DFT results

When an unsupported (0001)-oriented slab of 4 cation layers from the P-3m1 hexagonal polymorph of La<sub>2</sub>O<sub>3</sub> (indexed on a 3.9 × 3.9 × 6.1 Å cell, 2×2 cell, with 1 × (3 O replaced by 2 N) on each face per 53 Å² cell) is calculated with r²SCAN+rVV10 (remark: not checked against measurements), the percent change in the distance between cation planes 1 and 2 with respect to the bulk (counting inward from each surface and averaging the two) is 0.1 % and the percent change in the distance between cation planes 2 and 3 with respect to the bulk (counting inward from each surface and averaging the two) is 0.8 %.
When a freestanding polar orthorhombic (Pmn2_1) HfO<sub>2</sub> (011) slab with 5 cation layers (indexed on a 3.4 × 5.1 × 3.8 Å cell, at -1.5% biaxial strain, bare, faces named by its polarization as cut) is calculated with r²SCAN+rVV10 (remark: this method missed its lab check; the film left that phase as it relaxed, and what it became depends on the search), the cation layer 1–2 spacing change vs. bulk (layer 1 at the positive polar face) is 3.3 %, the cation layer 2–3 spacing change vs. bulk (layer 1 at the positive polar face) is 3.5 %, the cation layer 3–4 spacing change vs. bulk (layer 1 at the positive polar face) is 3.5 % and the cation layer 4–5 spacing change vs. bulk (layer 1 at the positive polar face) is 3.3 %.